- Sc2Zn (I4/mmm): PET-OMat-S (machine-learned potential) (remark: without LO-TO splitting) maximum zone-center phonon frequency (no LO-TO splitting) 184 cm⁻¹
- CaLaPd₄Ga₂ (P6̄m2): DFT-PBEsol (remark: without LO-TO splitting) maximum zone-center phonon frequency (no LO-TO splitting) 213 cm⁻¹
- Tl₂MnSiSe₄ (I4̄2m): DFT-PBEsol (remark: not the ground state; without LO-TO splitting) maximum zone-center phonon frequency (no LO-TO splitting) 398 cm⁻¹
- YInSe₃ (P2₁/m): SevenNet-0 (machine-learned potential) (remark: without LO-TO splitting) maximum zone-center phonon frequency (no LO-TO splitting) 230 cm⁻¹
- Zr₂PdAl₂ (P4/mbm): SevenNet-l3i5 (machine-learned potential) (remark: without LO-TO splitting) maximum zone-center phonon frequency (no LO-TO splitting) 382 cm⁻¹
- Ca₂SnSe₄ (Pbam): DFT-PBEsol (remark: without LO-TO splitting) maximum zone-center phonon frequency (no LO-TO splitting) 232 cm⁻¹
- Y₄PdZn₂Al (R3̄m): PET-OMat-S (machine-learned potential) (remark: without LO-TO splitting) maximum zone-center phonon frequency (no LO-TO splitting) 240 cm⁻¹
- InGa3N2As2 (R3m): PET-MAD-S 1.6 (machine-learned potential) (remark: without LO-TO splitting) maximum zone-center phonon frequency (no LO-TO splitting) 614 cm⁻¹
- Ge3AsP2 (C2/m): MACE-MPA-0+D3(BJ) (machine-learned potential) (remark: without LO-TO splitting) maximum zone-center phonon frequency (no LO-TO splitting) 327 cm⁻¹
- Cd3Hg2Te5 (Imm2): PET-OMat-S (machine-learned potential) (remark: without LO-TO splitting) maximum zone-center phonon frequency (no LO-TO splitting) 139 cm⁻¹
- Ca₄IrPt (C2/c): SevenNet-l3i5 (machine-learned potential) (remark: without LO-TO splitting) maximum zone-center phonon frequency (no LO-TO splitting) 233 cm⁻¹
- La6CO5 (C2/m): DFT-PBEsol (remark: without LO-TO splitting) maximum zone-center phonon frequency (no LO-TO splitting) 390 cm⁻¹